With GGA-PBEsol, we obtain for manganese cobalt silicide (Mn3CoSi) (space group P2_13) (remark: the magnetic order is undecided) a magnetic moment of 0.25 μB/atom.
Calculations on hetaerolite (ZnMn2O4) with r2SCAN+U yield a magnetic moment of 0.00 μB/atom.
Calculations on BaBe2Si2O7 (space group Pmn2_1) with r²SCAN yield a magnetic moment of 0.00 μB/atom.
Calculations on titanium aluminum nitride (Ti4AlN2) (space group Cmcm) with r²SCAN yield a magnetic moment of 0.00 μB/atom.
With GGA-PBEsol, we obtain for barium niobium oxide (BaNb7O9) (space group P4/mmm) a magnetic moment of 0.00 μB/atom.
Calculations on La2OSeF2 (space group R-3m) with r²SCAN yield a magnetic moment of 0.00 μB/atom.
Calculations on HoFe2Al (space group Pmma) with r²SCAN (remark: 4f moments left out; the magnetic order is undecided) yield a magnetic moment of 1.05 μB/atom.
With optB86b-vdW, we obtain for Si2Se (space group Cmcm) a magnetic moment of 0.00 μB/atom.
Calculations on MgBe2Te3 (space group Cc) with r2SCANh yield a magnetic moment of 0.00 μB/atom.
With r²SCAN, we obtain for ScTi2Cu4 (space group I4/mmm) a magnetic moment of 0.00 μB/atom.
Calculations on magnesium vanadium oxide (Mg5VO6) (space group C2/m) with r2SCAN+U yield a magnetic moment of 0.00 μB/atom.
Calculations on Sc3SeS2 (space group P6_3/mmc) with GGA-PBEsol yield a magnetic moment of 0.00 μB/atom.
Calculations on intermetallic MoNi3 (space group Pmmn) with r²SCAN yield a magnetic moment of 0.00 μB/atom.
Calculations on intermetallic Pa5Hf (space group C2/m) with r²SCAN yield a magnetic moment of 0.00 μB/atom.
Calculations on Ba2CrO5 (space group C2/m) with r2SCAN0 yield a magnetic moment of 0.00 μB/atom.
Calculations on thallium magnesium chloride (Tl4MgCl6) (space group Im-3m) with r2SCAN+rVV10 yield a magnetic moment of 0.00 μB/atom.
With r²SCAN, we obtain for holmium boride (HoB6) (space group Pm-3m) (remark: 4f moments left out) a magnetic moment of 0.00 μB/atom.
Calculations on Ca4SbAsO (space group I4mm) with rev-vdW-DF2 yield a magnetic moment of 0.00 μB/atom.
Calculations on zirconium sulfide (Zr3S) (space group Cmcm) with r²SCAN yield a magnetic moment of 0.00 μB/atom.
Calculations on cobalt chromium oxide (CoCrO4) (space group Cmcm) with r2SCAN+U yield a magnetic moment of 0.00 μB/atom.
Calculations on RaZr2O5 (space group C2/m) with r²SCAN yield a magnetic moment of 0.00 μB/atom.
With r²SCAN, we obtain for Ba5Sb2O2 (space group P4/mmm) a magnetic moment of 0.00 μB/atom.
Calculations on terbium silver telluride (TbAgTe2) (space group P-42_1m) with r2SCANh (remark: 4f moments left out) yield a magnetic moment of 0.00 μB/atom.
Calculations on intermetallic SrMg3Ga (space group P2_1/m) with r²SCAN yield a magnetic moment of 0.00 μB/atom.
With r2SCAN+U, we obtain for Sr2Ni(SeO3)3 (space group P-1) a magnetic moment of 0.00 μB/atom.
Calculations on Li3P (space group P63/mmc) with HSE06+D3 yield a magnetic moment of 0.00 μB/atom.
With r²SCAN, we obtain for tantalum carbide (Ta4C3) (space group R3m) a magnetic moment of 0.00 μB/atom.
Calculations on terbium ruthenium telluride (Tb5Ru2Te2) (space group Cmcm) with r²SCAN (remark: 4f moments left out) yield a magnetic moment of 0.00 μB/atom.
With r2SCAN+rVV10, we obtain for InAsSe (space group P2_1/m) a magnetic moment of 0.00 μB/atom.
Calculations on intermetallic Sc4MgIn3 (space group Pmma) with r2SCAN+rVV10 yield a magnetic moment of 0.00 μB/atom.
Calculations on calcium vanadium oxide (CaV3O8) (space group P2_1/m) with r2SCAN+U yield a magnetic moment of 0.00 μB/atom.
With GGA-PBEsol, we obtain for lanthanum tin nitride (La7Sn3N2) (space group Cmmm) a magnetic moment of 0.00 μB/atom.